{"compound": "a-Ga-Zn-O (cation ratio Ga:Zn = 2:1)", "system": "O atom (bonded to 2 Ga and 1 Zn; 3.44 Å from the defect) at interstitial H (charge -1; as H on metal; nearest metals Ga at 1.6 Å, Zn at 1.9 Å, Ga at 3.0 Å, Ga at 3.3 Å and Ga at 3.6 Å)", "method": "DFT-r2SCAN", "remark": "not checked against measurements; a learned potential made the glass; usually not the lowest form at this charge; includes a lasting rearrangement of the glass; without the cell's charged background, about 0.2 eV higher per unit of positive charge; with the core hole its sign may differ", "initial-state O 1s binding-energy shift (relative to its element's mean in the defect-free film) [eV]": 0.25, "initial-state O 1s binding-energy shift (relative to the same atom without the defect) [eV]": 0.18}